DFT results

PBEsol+DMFT gives chlorine-site sulfur (S_{Cl}) in Cu₂Te₂O₅Cl₂ (P-4, tetragonal) (25% S) (remark: not the ground state) a largest lasting moment of a d shell in the paramagnet of 0.842 μB and a largest instantaneous moment of a d shell of 0.931 μB. r2SCAN meta-GGA gives tellurium-site lithium (Li_{Te}) in paratellurite (TeO₂) (12.5% Li) a mean distance from the doped site to its 4 nearest neighbours of 2.236 Å and a change in volume per atom of -7.027 %. r2SCAN+rVV10 gives a neutral In vacancy in TiCu9In2 (C2/m) (36-atom cell, from the pure elements) a defect formation energy of 1.53 eV. DD-r2SCANH gives gallium-site tantalum (Ta_{Ga}) in GaP (1 in 16) (remark: doubtful) a computed widest gap near the Fermi level of 1.313 eV. When undoped GaP (zincblende, F-43m) is measured, the band gap is 2.25 eV (300 K).